{"compound": "Ba2GeVS6", "space_group": "P-3m1", "method": "WC", "mean density of states in a window of roughly ±0.2 eV centred on EF [states/eV per atom]": 0.354, "spin polarisation near the Fermi level [%]": 97.00, "maximum local spin moment [Bohr magnetons]": 1.139}